rock-salt PbSe (Fm-3m), Pt on Pb's site; hybrid DFT (HSE06); distance from the Pt atom to its nearest neighbour, Se (charge +2) 2.52 Å; displacement of the Pt atom from the lattice site (charge +2) 0.05 Å; distance from the Pt atom to its nearest neighbour, Se (charge 0) 2.50 Å; displacement of the Pt atom from the lattice site (charge 0) 0.00 Å
MgSe2Zn (P-4m2), Pt_Zn, an ordered alloy; hybrid DFT (HSE06); distance from the Pt atom to its nearest neighbour, Se (charge +1) 2.45 Å; displacement of the Pt atom from the lattice site (charge +1) 0.01 Å; distance from the Pt atom to its nearest neighbour, Se (charge 0) 2.46 Å; displacement of the Pt atom from the lattice site (charge 0) 0.34 Å; distance from the Pt atom to its nearest neighbour, Se (charge -1) 2.42 Å; displacement of the Pt atom from the lattice site (charge -1) 0.91 Å